{"compound": "Ge1 Ir1 Li2", "space_group": "F-43m, cubic", "method": "isotropic Eliashberg theory in PBEsol", "superconducting transition temperature from isotropic Eliashberg theory [K]": 0.4}
{"compound": "C1 La3 Y2", "space_group": "P63/mmc, hexagonal", "method": "isotropic Eliashberg theory in PBEsol", "superconducting transition temperature from isotropic Eliashberg theory [K]": 3.3}
{"compound": "Ac1 Au3 Pt1 Ra1", "space_group": "P3m1, trigonal", "method": "isotropic Eliashberg theory in PBEsol", "superconducting transition temperature from isotropic Eliashberg theory [K]": 0.1}
{"compound": "H2 Na1 Pd2", "space_group": "I4/mmm, tetragonal", "method": "isotropic Eliashberg theory in r2SCAN", "superconducting transition temperature from isotropic Eliashberg theory [K]": 5.0}
{"compound": "H8 Y2 Zr1", "space_group": "R-3m, rhombohedral", "method": "isotropic Eliashberg theory in r2SCAN", "superconducting transition temperature from isotropic Eliashberg theory [K]": 0.4}
{"compound": "SrPt3In2", "space_group": "P6mm", "method": "isotropic Eliashberg theory in PBEsol", "superconducting transition temperature from isotropic Eliashberg theory [K]": 0.0}
{"compound": "MgGa", "space_group": "Cmcm", "method": "isotropic Eliashberg theory in PBEsol", "superconducting transition temperature from isotropic Eliashberg theory [K]": 0.3}
{"compound": "Lu1 S2 Th1", "space_group": "R-3m, rhombohedral", "method": "isotropic Eliashberg theory in PBEsol", "superconducting transition temperature from isotropic Eliashberg theory [K]": 0.0}
{"compound": "pyrite-type PdAs2", "method": "isotropic Eliashberg theory in PBEsol", "superconducting transition temperature from isotropic Eliashberg theory [K]": 0.0}
{"compound": "I2 Pd2 Sb1", "space_group": "R3m, rhombohedral", "method": "isotropic Eliashberg theory in PBEsol", "superconducting transition temperature from isotropic Eliashberg theory [K]": 0.1}
{"compound": "Ge3 Zr1", "space_group": "Cmcm, orthorhombic", "method": "isotropic Eliashberg theory in PBEsol", "superconducting transition temperature from isotropic Eliashberg theory [K]": 0.2}
{"compound": "La1 N1 Ni1", "space_group": "P42/mmc, tetragonal", "method": "isotropic Eliashberg theory in PBEsol", "superconducting transition temperature from isotropic Eliashberg theory [K]": 0.3}
{"compound": "Sn4P3", "space_group": "R-3m", "method": "isotropic Eliashberg theory in PBEsol", "superconducting transition temperature from isotropic Eliashberg theory [K]": 0.2}
{"compound": "Cu1 Lu1 Sn1", "space_group": "P63mc, hexagonal", "method": "isotropic Eliashberg theory in PBEsol", "superconducting transition temperature from isotropic Eliashberg theory [K]": 0.0}
{"compound": "Ba3Au", "space_group": "R-3m", "method": "isotropic Eliashberg theory in PBEsol", "superconducting transition temperature from isotropic Eliashberg theory [K]": 0.0}
{"compound": "B1 Ca1 Os1", "space_group": "P4/nmm, tetragonal", "method": "isotropic Eliashberg theory in PBEsol", "superconducting transition temperature from isotropic Eliashberg theory [K]": 0.4}
{"compound": "As3 Li2 Mg3", "space_group": "I-4m2, tetragonal", "method": "isotropic Eliashberg theory in PBEsol", "superconducting transition temperature from isotropic Eliashberg theory [K]": 0.6}
{"compound": "Al1 Co2 Si3", "space_group": "P-4m2, tetragonal", "method": "isotropic Eliashberg theory in PBEsol", "superconducting transition temperature from isotropic Eliashberg theory [K]": 2.6}
{"compound": "Ag2 Cl2 O4 Sr3", "space_group": "I4/mmm, tetragonal", "method": "isotropic Eliashberg theory in PBEsol", "superconducting transition temperature from isotropic Eliashberg theory [K]": 0.0}
{"compound": "Ge2 Ru2 Sr1", "space_group": "I4/mmm, tetragonal", "method": "isotropic Eliashberg theory in PBEsol", "superconducting transition temperature from isotropic Eliashberg theory [K]": 0.0}
{"compound": "Cu1 Si3 Sr1", "space_group": "I4mm, tetragonal", "method": "isotropic Eliashberg theory in PBEsol", "superconducting transition temperature from isotropic Eliashberg theory [K]": 0.0}
{"compound": "Ge2 Rh2 Th1", "space_group": "I4/mmm, tetragonal", "method": "isotropic Eliashberg theory in r2SCAN", "superconducting transition temperature from isotropic Eliashberg theory [K]": 1.1}
{"compound": "SrCaHg4", "space_group": "P6/mmm", "method": "isotropic Eliashberg theory in PBEsol", "superconducting transition temperature from isotropic Eliashberg theory [K]": 0.4}
{"compound": "La1 N1 Rh2 Si2", "space_group": "I4/mmm, tetragonal", "method": "isotropic Eliashberg theory in PBEsol", "superconducting transition temperature from isotropic Eliashberg theory [K]": 1.7}
{"compound": "H3 Na2 Pt1", "space_group": "Immm, orthorhombic", "method": "isotropic Eliashberg theory in PBEsol", "superconducting transition temperature from isotropic Eliashberg theory [K]": 0.0}
{"compound": "Ca1 Co1 Pt2 Si2", "space_group": "Cmmm, orthorhombic", "method": "isotropic Eliashberg theory in PBEsol", "superconducting transition temperature from isotropic Eliashberg theory [K]": 0.1}
{"compound": "LiCuH3", "space_group": "Pm-3m", "method": "isotropic Eliashberg theory in PBEsol", "superconducting transition temperature from isotropic Eliashberg theory [K]": 20.3}
{"compound": "Be1 Ir1 Si2 Th1", "space_group": "I4mm, tetragonal", "method": "isotropic Eliashberg theory in PBEsol", "superconducting transition temperature from isotropic Eliashberg theory [K]": 0.2}
{"compound": "Pd1 Tl1 Yb1", "space_group": "P-62m, hexagonal", "method": "isotropic Eliashberg theory in PBEsol", "superconducting transition temperature from isotropic Eliashberg theory [K]": 0.0}
{"compound": "Be2 Pd1 Ru2", "space_group": "I4/mmm, tetragonal", "method": "isotropic Eliashberg theory in PBEsol", "superconducting transition temperature from isotropic Eliashberg theory [K]": 1.2}
{"compound": "Be3 Pd2 Ru2", "space_group": "I4/mmm, tetragonal", "method": "isotropic Eliashberg theory in PBEsol", "superconducting transition temperature from isotropic Eliashberg theory [K]": 1.8}
{"compound": "Cu1 Hf2", "space_group": "I4/mcm, tetragonal", "method": "isotropic Eliashberg theory in r2SCAN", "superconducting transition temperature from isotropic Eliashberg theory [K]": 7.8}